First-principles data

crystal & symmetry & case & functional & remark & result \\
\hline
Cd2Zn2S3Se & P3m1 & - & DFT-PBEsol & - & cell parameter a 3.983 angstrom; unit-cell edge length c 26.38 angstrom; ρ 4.864 g/cm3; mean nearest-neighbour (NN) spacing 2.400 angstrom; shortest S–X distance (X in the first shell) 2.305 angstrom; distance from sulfur to the furthest atom in its first coordination sphere 2.503 angstrom \\
cubic perovskite BaMoO$_{3}$ & - & (110) biaxial strain, ε = +3% & AM05 & - & DOS near E$_{F}$ (about ±0.2 eV) 0.390 states/eV per atom \\
K$_{2}$Te & Fm$\bar{3}$m & under +2.25% shear between [001] and [110] & B3PW91 & - & calculated bandgap 3.58 eV \\
Th$_{2}$BiN$_{2}$ & I4/mmm & pressure: 2 GPa & DFT-r2SCAN & - & lowest ω$_{opt}$(Γ) (< 0 if imaginary) 57.51 cm-1 \\
InGaSb2 & P3m1 & -1.2% biaxial strain in the (10-10) plane & DFT (LDA) & - & volume per atom 30.3 A^3/atom \\
Nb$_{3}$N$_{2}$ & R$\bar{3}$m & - & PET-MAD-S 1.6 (machine-learned potential) & - & volume per atom 12.6 A^3/atom \\
Cs$_{2}$Pb$_{2}$Cl$_{3}$Br$_{3}$ & Pmm2 & - & optB88-vdW & doubtful: the result may have an error that comes from the set-up or the analysis & electron band mass 0.24 m₀ \\
CdHgO$_{2}$ & P3m1 & - & DFT-PBEsol & - & formation energy from the elements -0.61 eV atom⁻¹ \\
ReMoS3Se & P3m1 & - & rev-vdW-DF2 & - & formation energy from the elements -0.62 eV atom⁻¹ \\
Hg$_{5}$S$_{3}$Se$_{2}$ & R3m & (0001) biaxial strain, ε = +2% & DFT-PBEsol & - & cell parameter a 4.314 angstrom; unit-cell edge length c 50.99 angstrom; ρ 7.620 g/cm3; mean nearest-neighbour (NN) spacing 2.595 angstrom; shortest Se–X distance (X in the first shell) 2.648 angstrom; distance from selenium to the furthest atom in its first coordination sphere 2.677 angstrom \\
Zn3S2Se & P3m1 & - & HSE06@PBE & - & calculated bandgap 2.68 eV \\
MgZnSSe & P3m1 & pressure: 1.5 GPa & rev-vdW-DF2 & - & harmonic mean of the directional hole effective masses 0.391 m₀ \\
Sn$_{5}$Ge$_{3}$ & Cm & - & optB88-vdW & - & calculated bandgap 0.00 eV \\
ZrTi$_{2}$VSi$_{4}$ & Pmm2 & - & DFT-PBEsol & - & volume per atom 15.0 A^3/atom \\
Pb3GeTe4 & P4/mmm & - & SevenNet-0 (machine-learned potential) & - & volume per atom 33.5 A^3/atom \\
LiICl$_{2}$ & R$\bar{3}$m & pressure: 3 GPa & PBE+D3(BJ) & - & ΔV/V$_{0}$ -17.12 % \\
Ga$_{4}$Al$_{2}$P$_{5}$As & Cm & (001) biaxial strain, ε = +1% & GW (G₀W₀@PBE) & - & calculated E$_{g}$ (direct) 2.061 eV \\
Nb2TiWO8 & Cm & -0.75% uniaxial strain along [001] & DFT-r2SCAN & - & distance from titanium to the furthest atom in its first coordination sphere 2.272 angstrom; average lateral strain 0.288 % \\
Al$_{3}$P$_{2}$As & P3m1 & - & GW (G₀W₀@LDA) & - & calculated E$_{g}$ (direct) 2.851 eV \\
Pt2SSe3 & - & sheet & DFT (LDA) & doubtful & valence band maximum below the vacuum level 5.89 eV \\
wurtzite InP & - & -0.8% [1$\bar{1}$00] uniaxial strain & DFT-PBEsol & - & strain-induced change in total energy 0.440 meV per atom; axial stress under uniaxial loading (tensile positive) -0.705 GPa \\
RuSi$_{2}$ & Fm$\bar{3}$m & - & DFT-PBEsol & - & volume per atom 14.9 A^3/atom \\
HgZn$_{3}$S$_{2}$Te$_{2}$ & P3m1 & - & DFT-PBEsol & - & formation energy from the elements -0.39 eV atom⁻¹ \\
Cd$_{5}$SSe$_{4}$ & I$\bar{4}$m2 & - & DFT-PBEsol & - & formation energy from the elements -0.57 eV atom⁻¹ \\
CrN & I4/mmm & (001) biaxial strain, ε = -0.5% & DFT-PBEsol & - & (001) out-of-plane strain 0.140 % \\
NaLaTi$_{2}$O$_{6}$ & P4/mmm & - & DFT-PBEsol & - & formation energy from the elements -3.15 eV atom⁻¹ \\
HfTi$_{3}$Si$_{8}$ & Amm2 & - & DFT-PBEsol & - & DOS near E$_{F}$ (about ±0.4 eV) 0.282 states/eV per atom \\
PbZn6S7 & R3m & - & DFT-PBE & - & volume per atom 21.9 A^3/atom \\
clinocervantite (SbO$_{2}$) & - & -3% [100] uniaxial strain & DFT-PBEsol & without LO-TO splitting & highest optical phonon frequency at Γ 761 cm-1 \\
Si3Ge3N8 & R3 & - & PET-MAD-S 1.6 (machine-learned potential) & - & formation energy from the elements -0.66 eV atom⁻¹ \\
Li$_{2}$TaSbO$_{6}$ & R3 & (11$\bar{2}$0) biaxial strain, ε = +1.2% & DFT-PBEsol & doubtful & electron band mass 0.67 m₀ \\
Ba2PbTiO6 & Fm-3m & - & r2SCAN+rVV10 & - & Voigt–Reuss–Hill shear modulus 92.61 GPa; aggregate Young's modulus Y (VRH) 231.9 GPa; single-crystal elastic constant C11 280.3 GPa; single-crystal elastic constant C12 93.57 GPa; single-crystal elastic constant C44 92.11 GPa \\